DFT results

Mn2RuInN in P4/mmm
functional: SevenNet-l3i5 (machine-learned potential)
remark: without LO-TO splitting
highest-frequency Γ mode without LO–TO splitting: 564 cm^-1

O4PbSr3 in Pm-3m, cubic
functional: r2SCAN
remark: without LO-TO splitting
highest-frequency Γ mode without LO–TO splitting: 286 cm^-1

In2Pd6Sc in P-62m, hexagonal
functional: PET-MAD-S 1.6 (machine-learned potential)
remark: without LO-TO splitting
highest-frequency Γ mode without LO–TO splitting: 241 cm^-1

Ta2Rh2GaAl in P-6m2
functional: MACE-MPA-0 (machine-learned potential)
remark: without LO-TO splitting
highest-frequency Γ mode without LO–TO splitting: 311 cm^-1

Cr3Te4 in R-3, rhombohedral
functional: SevenNet-0 (machine-learned potential)
remark: without LO-TO splitting
highest-frequency Γ mode without LO–TO splitting: 242 cm^-1

TaTi2 in Fd-3m
functional: PET-OMat-S (machine-learned potential)
remark: without LO-TO splitting
highest-frequency Γ mode without LO–TO splitting: 353 cm^-1

CaSiN2 in P4/nmm
functional: MACE-MPA-0 (machine-learned potential)
remark: without LO-TO splitting
highest-frequency Γ mode without LO–TO splitting: 884 cm^-1

Al2CoCuPt2Ta2 in P-4m2, tetragonal
functional: MACE-MPA-0 (machine-learned potential)
remark: without LO-TO splitting
highest-frequency Γ mode without LO–TO splitting: 318 cm^-1

Cd7S6Te in R-3m
functional: PET-MAD-S 1.6 (machine-learned potential)
remark: without LO-TO splitting
highest-frequency Γ mode without LO–TO splitting: 283 cm^-1

C2H6N10S2 in P-1, triclinic
functional: HSE06+D3(BJ)
remark: without LO-TO splitting
highest-frequency Γ mode without LO–TO splitting: 3007 cm^-1

Ir3Si in Fm-3m, cubic
functional: PBEsol
remark: without LO-TO splitting
highest-frequency Γ mode without LO–TO splitting: 175 cm^-1

Ti2CuAl in P21/m
functional: EAM (force field)
remark: doubtful: it relaxed to a cell whose proportions differ from the given one's by over 8%; without LO-TO splitting
highest-frequency Γ mode without LO–TO splitting: 298 cm^-1